Computed values

| compound | space group | method | volume [Å3/atom] |
|---|---|---|---|
| Zr4GeCdC2 | P-6m2, No. 187 | DFT (r2SCAN) | 17.5 |